DFT results

| formula | functional | remark | result |
|---|---|---|---|
| amorphous As26Se43S31 | r²SCAN+rVV10 | a learned potential made the glass; this method failed its lab check; its conductivities tend to be low | Allen-Feldman thermal conductivity at 100 K 0.126 W m-1 K-1; Allen-Feldman thermal conductivity at 150 K 0.133 W m-1 K-1; Allen-Feldman thermal conductivity at 200 K 0.136 W m-1 K-1; Allen-Feldman thermal conductivity at 250 K 0.138 W m-1 K-1; Allen-Feldman thermal conductivity at 400 K 0.140 W m-1 K-1; Allen-Feldman thermal conductivity at 500 K 0.140 W m-1 K-1 |
| amorphous germanium-arsenic-antimony-selenium (12 at.% Ge, 23 at.% As, 25 at.% Sb and 40 at.% Se) | r²SCAN+rVV10 | a learned potential made the glass | mass density (ρ) 4.984 g/cm³; Young's modulus E 21.744 GPa; mean coordination 2.760; average nearest-neighbor bond length 2.561 Å; ΔE_form -0.069 eV/atom |
| amorphous La55Al40Ta5 oxide | r²SCAN with HSE06's shift | a learned potential made the glass | calculated Tauc optical gap 5.383 eV; refractive index at 633 nm 1.933 |
| a-ZTO (Zn:Sn = 58:42) | r²SCAN+rVV10 | a learned potential made the glass | harmonic phonon specific heat at 500 K 0.495 J/g·K; harmonic phonon specific heat at 600 K 0.509 J/g·K |